Simulation summary

Crystal  Space group  Method  Magnetic moment [μB per atom]
Ba2LuAgO4  P4/mmm  DFT (r2SCAN)  0.0
RbY3O5  Pnma, #62  DFT (r2SCAN)  0.0
HfZrCoAs  P21/m, #11  DFT (r2SCAN)  0.0
CsAu2Bi2  P21/m, #11  r²SCAN+rVV10  0.0